NpO₈P₂Rb (space group No. 12) | r2SCAN | ΔE_f -2.7 eV per atom
Be₂CeH₈Li (space group No. 147) | r2SCAN | volume magnetization μ_0M 0.10 T
CaCl₆Cu₂Rb₂ (space group No. 12) | r²SCAN+rVV10 | average Bader charge of Rb 0.88 e | average Bader charge of Ca 1.58 e | average Bader charge of Cu 0.59 e | average Bader charge of Cl -0.75 e
Zr5VFe4 (space group P4/mmm) | r2SCAN | V_zz(V) 3.22 ×10²¹ V/m² | EFG asymmetry parameter η at the V site 0.00 | V quadrupolar coupling constant C_Q (absolute value) 4.05 MHz | highest pure quadrupole resonance frequency of vanadium 0.867 MHz
Ru₂Sc₂Zr₃ (space group No. 12) | r2SCAN | unscreened free-electron (Drude) plasma energy 2.68 eV | lowest bare plasma energy over all polarisations 1.95 eV | lowest plasmon energy ħω_pl 15.86 eV | solar energy absorption of an opaque layer 43 % | visible light transmittance of a 10 nm film 24 % | spectral width of the indefinite-permittivity range 0.00 eV
KSnTe₃Zn (space group No. 11) | r²SCAN+rVV10 | nearest-neighbour Zn–Te distance 2.65 Å | nearest-neighbour Sn–Te distance 2.93 Å | nearest-neighbour K–Te distance 3.56 Å
Au₇Pd₄Zr (space group No. 2) | r2SCAN | average volume per atom 17 Å³/atom
AgCl₆Hg₂K (space group No. 15) | r²SCAN+rVV10 | nearest-neighbour Hg–Cl distance 2.35 Å | nearest-neighbour Ag–Cl distance 2.62 Å | nearest-neighbour K–Cl distance 3.16 Å